Computed values

Mg-In-Ga compound Mg4In3Ga2 (C2/m, monoclinic) by MS-B86bl (remark: doubtful: it includes the strain energy of another functional's geometry) → heat of formation -0.11 eV/atom
KSr2RuO5 (Immm) by GGA-PBEsol (remark: not the ground state) → heat of formation -2.01 eV/atom
Ba3SrO8 (Fmmm) by r²SCAN → heat of formation -2.07 eV/atom
Ti-Rh-Pt compound Ti5Rh4Pt (P4/mmm, tetragonal) by PET-OMat-S (machine-learned potential) → heat of formation -0.77 eV/atom
Ba-Au-Bi compound BaAu4Bi (F-43m, cubic) by HSE → heat of formation -0.40 eV/atom
Ni-Sn compound NiSn4 (Ccce, orthorhombic) by r²SCAN → heat of formation -0.01 eV/atom
lithium thallium chloride LiTlCl4 (C2/m, monoclinic) by optB86b-vdW (remark: doubtful: it includes the strain energy of another functional's geometry) → heat of formation -1.23 eV/atom
palladium tin germanide Pd7SnGe2 (I4/mmm, tetragonal) by r2SCAN+SOC (remark: doubtful: it includes the strain energy of another functional's geometry) → heat of formation -0.49 eV/atom